titanium silicon carbide (P6_3/mmc, no. 194), double counting: fixed, kelvin: 600, wavelength: 633 | r²SCAN+DMFT at 600 K with a fixed double counting | computed paramagnetic-state gap in the dynamical mean-field theory calculation of optical properties 0.0 eV | reflectivity at 633 nm (DMFT) 51 % | absorption coefficient at a wavelength of 633 nm from dynamical mean-field theory 57.4 per μm | DMFT optical spectral weight below 0.5 eV relative to band theory 95 % | DMFT solar absorptance of a flat metal surface 46 % | light transmittance τv (metal film, thickness 10 nm, DMFT) 23 %; vs experimental value: Ti3SiC2 (P63/mmc): band gap 0 eV (a metal, no gap)
Co2TiGe (Fm-3m, no. 225), double counting: fixed, kelvin: 600, wavelength: 633 | r²SCAN+DMFT at 600 K with a fixed double counting | computed paramagnetic-state gap in the dynamical mean-field theory calculation of optical properties 0.0 eV | reflectivity at 633 nm (DMFT) 54 % | absorption coefficient at a wavelength of 633 nm from dynamical mean-field theory 58.8 per μm | DMFT optical spectral weight below 0.5 eV relative to band theory 79 % | DMFT solar absorptance of a flat metal surface 46 % | light transmittance τv (metal film, thickness 10 nm, DMFT) 17 %
YCr2Al20 (Fd-3m, no. 227), double counting: fixed, kelvin: 600, wavelength: 633 | r²SCAN+DMFT at 600 K with a fixed double counting | computed paramagnetic-state gap in the dynamical mean-field theory calculation of optical properties 0.0 eV | reflectivity at 633 nm (DMFT) 68 % | absorption coefficient at a wavelength of 633 nm from dynamical mean-field theory 95.9 per μm | DMFT optical spectral weight below 0.5 eV relative to band theory 99 % | DMFT solar absorptance of a flat metal surface 29 % | light transmittance τv (metal film, thickness 10 nm, DMFT) 12 %
Al2VO5 (Cmcm, no. 63), double counting: following, kelvin: 600, wavelength: 633 | PBEsol+DMFT at 600 K with a U on the anions | computed paramagnetic-state gap in the dynamical mean-field theory calculation of optical properties 0.5 eV | reflectivity at 633 nm (DMFT) 9 % | absorption coefficient at a wavelength of 633 nm from dynamical mean-field theory 0.7 per μm | E(α = 5 μm⁻¹) in DMFT (insulator) 3.8 eV | DMFT-calculated solar absorptivity of the insulator at a film thickness of 200 nm 14 %